First-principles data

DFT (r2SCAN) predicts that Cl substituting for Cu at the coincidence interface of Al-terminated θ-CuAl2(001) with TiN(001) (areal solute density 1/0.72 nm⁻², commensurate 1:4 surface cells, θ = 0°, ε(TiN) = 0.3%, 0.3%) (remark: this method missed its lab check; an idealized interface, with no sites tried inside the TiN) has a Δ(2γ_int) per solute atom in the Rice-Wang model, solute on the TiN fracture surface (negative = embrittling) of -2.50 eV and a ΔW_sep/A, solute on the TiN fracture surface of -0.56 J/m^2.
rev-vdW-DF2//r2SCAN+rVV10 predicts that the reaction H(g) → H(surface) on initially bare Ge(100), with buckled dimers (p(2×2)), after adsorbing 7.8 H per nm² (1.28 nm² cell) (remark: r2SCAN+rVV10 missed its lab check on metals; a rebuilt layer, which a real surface needn't reach) has an average ΔE of reaction over the coverage range from zero to the present coverage of -2.78 eV.
one-shot HSE06 on r2SCAN+rVV10 orbitals and geometries gives a free-standing (101) film of 8 cation layers cut from tetragonal (P42/nmc) ZrO2 (indexed on a 3.6 × 3.6 × 5.2 Å cell, with 4 H2O taken up on each face per 45 Å² cell) (remark: not checked against measurements; sensitive to the arrangement of H; the k-mesh can miss a band edge) a two-surface average ionization energy (IE) of 6.62 eV, an electron affinity E_vac − E_C (avg. of both sides) of 0.94 eV and a calculated energy band gap (counting any surface states) of 5.68 eV.
binary-encounter-Bethe (BEB) theory on Hartree-Fock orbitals with an ωB97M-V threshold predicts that gaseous CaBr (name: calcium monobromide) (remark: not checked against measurements) has a total electron ionization cross section at 8 eV of 1.25 Å², a total electron ionization cross section at 10 eV of 2.16 Å², a total electron ionization cross section at 12 eV of 3.48 Å², a total electron ionization cross section at 15 eV of 5.40 Å², a total electron ionization cross section at 20 eV of 7.42 Å² and a total electron ionization cross section at 30 eV of 9.09 Å².
hybrid DFT (HSE06) predicts that silicon-site nickel (Ni_{Si}) in 4H-silicon carbide [#186] (4H polytype, charge 0, spin 1, on the hexagonal site of Si, about Cs symmetry, nucleus: Ni with 4 C at 1.95 to 1.97 Å, part of the defect and with the most spin) has a net unpaired spin inside the atomic Voronoi polyhedron of 1.339 electrons, an integrated s spin density inside the atomic PAW sphere of 0.003 electrons, a l = 1 component of the spin population in the atom's PAW sphere of 0.062 electrons and a d contribution to the site's PAW-sphere spin magnetisation of 1.171 electrons.
ωB97M-V//ωB97X-D3(BJ) predicts that gaseous F2 (name: fluorine) has a ΔE_relax (cation, neutral geometry → cation geometry) of -0.25 eV.
r2SCAN+rVV10 gives gadolinium-doped wurtzite Ga0.75Sc0.25N (12.5% of cation sites) (single-domain, fully relaxed Ga30Sc12Gd6N48 supercell, one special quasi-random structure) (remark: not checked against measurements) an elastic constant C11 of 252 GPa, an elastic constant C12 of 140 GPa, an elastic constant C13 of 120 GPa, an elastic constant C33 of 205 GPa and an elastic constant C44 of 73 GPa.
PBE0-D3(BJ) predicts that the gas-phase reaction BiH3 → BiH + H2 (remark: not checked against measurements; the products need a change of spin) has a ΔH^‡(298 K), single step of 104.3 kJ mol⁻¹ and an entropy change from reactants to transition state at 298 K and 1 bar, one step of 8 J/(mol K).
hybrid DFT (HSE06) gives tetragonal (P42/nmc) ZrO2 with Y on 3.12% of the cation sites and V on 3.12% of the cation sites (stress-free, one quasi-random Zr30YVO64 cell) (remark: not checked against measurements) a shortest edge length of the pseudo-cubic unit cell of 5.082 Å, a b_pc (a_pc ≤ b_pc ≤ c_pc) of 5.086 Å and a pseudocubic long-axis length of 5.203 Å.
r2SCAN+rVV10 gives initially bare Pt(111), after adsorbing 11.2 Br per nm² (0.80 nm² cell) (remark: a rebuilt layer, which a real surface needn't reach; r2SCAN+rVV10's magnetism here may be an artefact) an average Bader atomic charge before the modification, for lifted surface Pt bonded to 5 of the added Br of -0.06 e and a post-modification mean Bader charge, lifted surface Pt bonded to 5 added Br of 0.53 e.
rev-vdW-DF2 gives AlBr on Mo(110) (remark: this method missed its lab check; some starts fell apart, so it may be short-lived) a binding energy to the surface (negative if bound) of -2.73 eV and a formation energy relative to Al(s), HBr(g) and H2(g) of -2.35 eV.
scalar-relativistic r2SCAN predicts that a single gas-phase pair of neutral S and Zn atoms (lowest-energy electronic solution found, head-on encounter, energy as E_CM) (remark: not checked against measurements) has a minimum interatomic separation R_min in a collision at 1 eV of 1.636 Å, a minimum interatomic separation R_min in a collision at 3 eV of 1.548 Å, a minimum interatomic separation R_min in a collision at 10 eV of 1.379 Å, a minimum interatomic separation R_min in a collision at 30 eV of 1.164 Å, a minimum interatomic separation R_min in a collision at 100 eV of 0.901 Å and a minimum interatomic separation R_min in a collision at 300 eV of 0.693 Å.
r2SCAN+rVV10 predicts that the reaction [C5H9O2]* + Ru(tmm)(CO)3 → [C5H9O2]Ru(tmm)(CO)2* + CO (Ru(tmm)(CO)3 = tricarbonyl(trimethylenemethane)ruthenium) at a full inhibitor layer of pivalic acid (bound by tBuCOOH → C5H9O2* + ½ H2; 3.4 per nm²) on clean Cu(111) surface (surface cell area 1.48 nm²) (remark: an unconfirmed saddle) has a transition-state Bader charge of the reacting O atom of -1.23 e, a transition-state Bader charge of the reacting Ru atom of 0.89 e and a transition-state Bader charge of the reacting C atom of 1.19 e.
DFT (r2SCAN) gives interstitial H in amorphous In-Ga-O with an In/Ga atomic ratio of 1/2 (+1 charge, hydroxyl H on an O linked to Ga at 2.08 Å and In at 2.23, 2.35 Å, next O at 1.53 Å from H) (remark: a learned potential made the glass; this method's wavenumbers just missed their lab check) a harmonic ν(O-H) of 2836 cm-1, a d_O-H of 1.007 Å and a net atomic charge of H from Bader analysis of 0.60 e.
ωB97M-V//r2SCAN+rVV10 gives the reaction PhCOOH → C7H5O2* + H* (by O-H scission; PhCOOH = benzoic acid) on a-Al2O3 slab with 7.2 surface OH per nm² (surface cell area 1.11 nm²) (remark: not checked against measurements; one patch of a glass that a learned potential made; other bonds change too; the slab has a lower form) an energy of the adsorbed products relative to the separated reactants, with surface annealing of -1.80 eV.
r2SCAN+rVV10 gives a 2-atom W cluster on bare bixbyite In2O3(111) (lowest form found, including any reaction with the surface) (remark: this method missed its lab check; it reacts with the surface, and a lower structure may well be missing) an energy per atom to break the cluster up completely into isolated adatoms on the surface of -0.23 eV, an energy per atom relative to the bulk metal of 1.70 eV and a binding energy per atom relative to free atoms (positive = bound) of 6.65 eV.